First-principles data

We ran r2SCAN+U on Na3CrF6 (trisodium hexafluorochromate) in P21/c and found that its decomposition energy per F2 released is 8.71 eV per molecule and its first-step weight loss due to F2 release is 24.3 %.
When CrF4Sr in I4/mcm is calculated with r2SCAN+U, the decomposition energy per F2 released is 8.23 eV per molecule and the first-step weight loss due to F2 release is 17.6 %.